Computed values

W₃₁Sr [Fm-3m] | DFT-r2SCAN | modulus of rigidity: 140 GPa | Young's modulus E: 362 GPa